Calculated properties

| crystal | space group | theory | theoretical direct gap E<sub>g</sub>^dir [eV] | theoretical SOC-corrected band gap [eV] |
|---|---|---|---|---|
| NbVO5 | P21/m | HSE | 3.35 | 3.27 |